First-principles data

compound	case	functional	remark	result
a free-standing (-111) film of 5 cation layers cut from monoclinic (P21/c) HfO2	with 1 HCl taken up on each face per 44 Å² cell	one-shot HSE06 on r²SCAN+rVV10 orbitals and geometries	not checked against measurements; sensitive to the arrangement of H; the k-mesh can miss a band edge	electron affinity measured from the bulk EC to the mean of the two surface vacuum levels 2.38 eV
substrate-free Hf₀.₅Zr₀.₅O₂ film 5 cation layers thick, cut parallel to the (1̄11) plane of the monoclinic P21/c crystal	alternating Hf/Zr layers, coverage of 2 H₂O per 44 Å² surface cell on each side	r²SCAN+rVV10	not checked against measurements; sensitive to the arrangement of H; the k-mesh can miss a band edge	electron affinity χ referenced to the bulk CBM on the side with the higher vacuum level 2.33 eV; χ (bulk CBM, lower-E_vac side) 2.28 eV
substrate-free ZrO₂ film 3 cation layers thick, cut parallel to the (111) plane of the monoclinic P21/c crystal	H₂O adsorbed on both faces, 4 per 49 Å² on each	HSE06 on r²SCAN+rVV10 geometries	not checked against measurements; sensitive to the arrangement of H; the k-mesh can miss a band edge	electron affinity measured from the bulk EC to the mean of the two surface vacuum levels 1.87 eV